* Hf-Zr-Rh compound Hf2ZrRh (P4/mmm, no. 123): r²SCAN modulus of rigidity (G) 54.3 GPa, elastic modulus (E) 143 GPa, Poisson ratio (ν) 0.32, volumetric mass density 11.6 g/cm^3, bulk modulus 129 GPa, A_U 0.24
* Mg-Ti-Pt compound MgTi3Pt4 (Pmma, no. 51): r²SCAN closest Ti–Pt contact distance 2.74 Å, closest Mg–Pt contact distance 2.75 Å
* lanthanum bismuth sulfide La3Bi2S (P-3m1, no. 164): r2SCAN+rVV10 density of states at the Fermi level with spin-orbit coupling 0.40 per eV per atom
* barium rhodium silicide BaRh12Si6 (R-3m, no. 166): r²SCAN ħω_p (intraband, unscreened) 3.14 eV, lowest principal unscreened plasma frequency 3.08 eV, position of the lowest plasmon resonance 17.63 eV, total solar absorptance of an opaque surface 44 %, visible transmittance T_vis at a film thickness of 10 nm 27 %, spectral extent of optical hyperbolicity 0.00 eV
* rhodium bismuth arsenide RhBiAs (P21/c, no. 14): r²SCAN colour parameter L* 79, CIELAB red-green coordinate a* -1, b* value -1, C* 1
* bismuth nickel rhodium oxide Bi2NiRhO8 (P2/m, no. 10): r2SCAN+U Bi 6s partial density of states at the Fermi level per eV per Bi atom 0.003, Bi 6p partial density of states at the Fermi level per eV per Bi atom 0.010, Ni 3d partial density of states at the Fermi level per eV per Ni atom 0.027, Rh 4d partial density of states at the Fermi level per eV per Rh atom 0.99, O 2p partial density of states at the Fermi level per eV per O atom 0.10
* Co4Al11 (P-1): r²SCAN mean Co Bader volume 26.9 Å3, mean Al Bader volume 8.6 Å3
* magnesium manganese vanadium oxide MgMnV2O6 (C2/c, no. 15): r2SCAN+U Curie point 107 K, mean-field transition temperature T_MF 169 K, Curie-Weiss temperature θ_CW 50 K, magnon bandwidth 133 meV, spin-wave stiffness constant D 48 meV Å², A_exch 1.2 pJ/m